Computed values

Ag5SnSe6 [C2/m] by OFR2 (remark: doubtful: it includes the strain energy of another functional's geometry) → ΔH_f -0.17 eV per atom
cobalt pyroborate [#2] by HSE12 → theoretical largest energy gap near the Fermi level 5.570 eV, theoretical highest occupied to lowest unoccupied eigenvalue gap 5.570 eV, maximum site-projected spin moment 2.726 Bohr magnetons
Ba3Hf2VO9 [P-3m1] by DFT-LDA (remark: doubtful) → density of states within about 0.4 eV of the Fermi energy 0.225 states/eV per atom
SrMgZnSb₂O₈ [#143] by HSE06 hybrid DFT (remark: doubtful: two programs disagree under PBEsol) → theoretical bandgap 3.83 eV
CdSbO₂Cl [#11], (110) face, 9.9 Å thick film by r2SCAN+rVV10 → surface formation energy 0.57 J/m2
KZrTe₂ [#160] by DFT (PBEsol) → ΔH_f -0.98 eV per atom
chalcopyrite ZnSnAs2 [I-42d] by TM → theoretical highest occupied to lowest unoccupied eigenvalue gap 0.180 eV
Fe₂PtAu, film, in (110) orientation,, thickness ≈ 8 Å, Ag substituted for the outermost Au by DFT-LDA → WF 5.03 eV
NbW2Mo3 [Cmmm], (100) surface, 9.0 Å film by mBEEF → density of states within about 0.2 eV of the Fermi energy 0.735 states/eV per atom
Ba₂SrS₃ [#71], (100) face, 11.0 Å thick film by HSE06 hybrid DFT → theoretical bandgap 2.70 eV
Ca₅Ge₃ [#140], neutral germanium interstitial, 32 atoms/cell by DFT (PBEsol) (remark: doubtful: the average over energy may be far from the value at the Fermi level itself, and can even change the other way) → density of states within about 0.4 eV of the Fermi energy 0.411 states/eV per atom
HfCoIn₅ [#123], aluminum-on-indium substitution (12-fold site), 1 in every 20 substituted by rMS-RPBEl → density of states within about 0.4 eV of the Fermi energy 0.473 states/eV per atom
Zr₃N₂ [#167], lead-on-zirconium substitution, 16.7% Pb-doped by DFT (PBEsol) → density of states within about 0.4 eV of the Fermi energy 0.409 states/eV per atom
Nb₄AlGeC₂ [#187], neutral niobium-on-germanium antisite, 32-atom supercell, referenced to the pure elements by DFT (PBEsol) → defect formation enthalpy ΔH_f 1.94 eV
CsO₃Cl [#160], (112̄0) face, 12.7 Å thick film by r2SCAN+rVV10 (remark: doubtful: it includes the strain energy of another functional's geometry) → surface formation energy 0.28 J/m2
lithium aluminium oxide [#141], (110) face, 5.5 Å thick film by DFT (PBEsol) → valence band maximum below the vacuum level 5.97 eV
Rb₂CoF₄ [#139] by DFT (PBEsol) → density of states within about 0.2 eV of the Fermi energy 0.750 states/eV per atom, spin polarisation of the electronic states near the Fermi level -100 %, maximum site-projected spin moment 2.615 Bohr magnetons
thorium disulphide [#225], (311) face, 11.9 Å thick film by PBEsol+SOC → CBM depth below vacuum 3.35 eV
TaTi3Si2Ge2 [Pmm2], neutral Ta-on-Ge antisite (site 1 of 2), 32-atom cell, from the pure elements by vdW-DF2 (remark: doubtful: it includes the strain energy of another functional's geometry) → defect formation enthalpy ΔH_f 0.74 eV
magnesium boronitride [#176], (0001) face, 11.2 Å thick film by HSE06 hybrid DFT → theoretical bandgap 3.07 eV
Ta₄Al₅ [#139], neutral interstitial hydrogen, in the tantalum-rich limit, using a cell of 27 atoms by r2SCAN+SOC (remark: doubtful: it includes the strain energy of another functional's geometry) → defect formation enthalpy ΔH_f 0.25 eV
NiCuAl3 [R3m], (11-20) surface, 6.9 Å film by HISS → theoretical bandgap 0.00 eV
Zr₂TaFe, film, in (110) orientation,, thickness ≈ 9 Å, Ru substituted for the outermost Fe by HSE06 hybrid DFT → WF 4.17 eV
Ti₄InN [#11] by r2SCAN+rVV10+SOC → density of states within about 0.4 eV of the Fermi energy 0.832 states/eV per atom